DFT results

- α-cristobalite SiO2(101) with 4.9 single silanols per nm², band of the antisymmetric Si-O stretch of O bonded to two Si (one mode per cell) at the reacting site before the step O-SiMe3* + BCl3 → O-BCl2* + SiMe3Cl (earlier: SiMe3(NMe2) binds at O-H and loses NMe2 as HNMe2), 1.6 nm² cell: r2SCAN+rVV10 (remark: such values missed their lab check in r2SCAN+rVV10) harmonic wavenumber 1086 cm-1, harmonic wavenumber with D in place of H 1086 cm-1